Calculated properties

amorphous InGaZnO4 of low density (5.53 g/cm³), Ga atom (bonded to 4 O; 3.14 Å from the defect) at interstitial H (charge -1; as H on metal; nearest metals Ga at 1.6 Å, Zn at 1.7 Å, Ga at 3.1 Å, Ga at 3.1 Å and Ga at 3.1 Å)
functional: LAK on r2SCAN geometries
remark: such values missed their lab check; a learned potential made the glass; usually not the lowest form at this charge; the sign means little, as η is near 1
⁷¹Ga NMR quadrupolar coupling parameter C_Q: -15.7 MHz